[HSE06] Bi3Mn2Sb3O14(11-20) slab (space group R-3m), a half-occupied layer of Bi2Sb2 termination above 2 O, from the bulk band edges: CBM depth below vacuum = 2.6 eV
[HSE06] cubic perovskite strontium zirconate(110) slab, a half-occupied layer of O termination above SrZrO, from the bulk band edges: CBM depth below vacuum = 2.0 eV
[HSE06] orthorhombic strontium stannate(001) slab (space group Pnma), 2 O termination above O, from the bulk band edges: CBM depth below vacuum = 3.9 eV
[r2SCAN] MgZn3Se4(100) slab (space group P-43m), a half-occupied layer of Zn termination above 2 Se, from the bulk band edges: CBM depth below vacuum = 3.8 eV
[HSE06] Nb2Pd3S8 (space group Pbam), (010) surface, ending in S over Pd and S, from the bulk band edges: CBM depth below vacuum = 5.0 eV
[r2SCAN] Ag2CdSiSe2S2(110) slab (space group C2), a half-occupied layer of Cd termination above Se, from the bulk band edges: CBM depth below vacuum = 4.4 eV
[HSE06] 2H-AgGaO2 (space group P63/mmc), (10-10) surface, ending in AgO2 over 2 Ga, from the bulk band edges: CBM depth below vacuum = 4.4 eV
[r2SCAN] LaCrSe3 (space group Pnma), (001) surface, ending in Se over La, from the bulk band edges: CBM depth below vacuum = 4.2 eV